Calculated properties

Formula & Symmetry & Functional & Remark & Energy of mixing from TiAl and NbAl in the Pnma structure [meV/atom] \\
\hline
TiNbAl₂ & Pmn2₁ & AM05 & doubtful: it includes the strain energy of another functional's geometry & -5.083 \\